First-principles data

When a RhAl3(0001) slab (P63/mmc) (15.5 Å thin film) is calculated with rev-vdW-DF2, the DOS within ~0.2 eV of EF is 0.477 states/eV per atom.

When ZrIr7 (Fm-3m) is calculated with DFT-r2SCAN, the unit-cell parameter a is 7.793 Å.

When a substitutional platinum impurity at the iridium site (site 2 of 3) in La2Ir4NiGe3 (P-4m2) (1 in every 12 substituted) is calculated with DFT-r2SCAN, the unit-cell parameter a is 4.207 Å, the c-axis length is 10.36 Å, the mean distance between the dopant and its 4 nearest neighbours is 2.546 Å and the atomic volume change ΔΩ/Ω0 is 0.235 %.

When FeBiO4 (I41md) is calculated with DFT-r2SCAN, the E_f is -1.2 eV atom⁻¹.